Ti(0001)/paratellurite-type TeO2(101) interface
functional: r²SCAN+rVV10 with HSE06 band edges
remark: the interface didn't stay intact
n-type barrier height: 1.83 eV

Pnma IrGe(001) on F-43m BAs(110)
functional: r²SCAN+rVV10 with HSE06 band edges
remark: this method failed a lab check: a barrier's change between two metals on one substrate
n-type barrier height: 1.52 eV
p-type barrier height: 0.23 eV

film of ZrSi on Si(110), with Ga segregated at the interface
functional: r²SCAN with HSE06 band edges
remark: this method failed its lab check
n-type barrier height: 0.34 eV
p-type barrier height: 0.78 eV

film of Ta2Ni on AlGaAs2(110)
functional: r²SCAN with HSE06 band edges
remark: this method failed its lab check
n-type barrier height: 0.87 eV
p-type barrier height: 0.87 eV

Os(0001)/single-layer MoTe2 contact
functional: r²SCAN+rVV10 with HSE06 band edges
remark: this method failed a lab check: a barrier's change between two contacts, against spectra
n-type barrier height: 0.733 eV
p-type barrier height: 0.643 eV

film of MoSi2 on diamond(111)
functional: r²SCAN with HSE06 band edges
remark: this method failed its lab check
n-type barrier height: 4.28 eV
p-type barrier height: 1.02 eV

a-Zr0.7Ta0.3O2.15/4H-SiC
functional: r²SCAN with hybrid band edges
remark: a learned potential made the glass; this method failed a lab check: barrier for electrons
conduction band lineup (Zr0.7Ta0.3O2.15 measured from 4H-SiC): 0.472 eV

P63/mcm Ti5Si3(0001) on R-3m Th3N4(0001)
functional: r²SCAN+rVV10 with HSE06 band edges
remark: this method failed a lab check: a barrier's change between two metals on one substrate
n-type barrier height: 0.53 eV
p-type barrier height: 1.70 eV

YAg on GaN(0001)
functional: r²SCAN with HSE06 band edges
remark: this method failed its lab check
n-type barrier height: 0.59 eV
p-type barrier height: 2.56 eV

P6/mmm YGa2(0001) on R-3c AlF3(01-12)
functional: r²SCAN+rVV10 with HSE06 band edges
remark: this method failed a lab check: a barrier's change between two metals on one substrate
n-type barrier height: 3.07 eV
p-type barrier height: 7.68 eV

I41/amd WB(001) on Fm-3m AgBr(100)
functional: r²SCAN+rVV10 with HSE06 band edges
remark: this method failed a lab check: a barrier's change between two metals on one substrate
n-type barrier height: 0.87 eV
p-type barrier height: 1.07 eV

AuIn2(111)/single-layer h-BN contact
functional: r²SCAN+rVV10 with HSE06 band edges
n-type barrier height: 2.675 eV
p-type barrier height: 2.946 eV